Simulation summary

The initial uptake of HfCl4 after the inhibitor acetic acid (100 Pa; a full layer wherever it stays) on bare Cu(111) surface relative to amorphous Al2O3 with 7.2 OH nm⁻² (precursor at 10 Pa) was studied in transition-state theory on optB88-vdW//r²SCAN+rVV10 (no better than guessing on published processes) (remark: r2SCAN+rVV10 missed its lab check on sticking probabilities; first steps on ideal surfaces, not a film's selectivity; one patch of a glass that a learned potential made; the limits are for a further step that takes 1 s or no time; the slab has a lower form; this approach missed its lab check on selectivity; uptake on Al2O3 is rough; uptake on Cu(111) is rough), where its lower bound on log10(r_uptake on Cu(111) / r_uptake on Al2O3) at 250 °C equals -0.1, its lower bound on log10(r_uptake on Cu(111) / r_uptake on Al2O3) at 350 °C equals 7.5, its upper estimate of log10 of the uptake rate on Cu(111) relative to Al2O3 at 250 °C equals 22.5 and its upper estimate of log10 of the uptake rate on Cu(111) relative to Al2O3 at 350 °C equals 21.9.